Calculated properties

ordered PbS<sub>0.5</sub>Se<sub>0.5</sub> (C2/m)
functional: DFT (PBEsol)
energy of formation: -0.54 eV per atom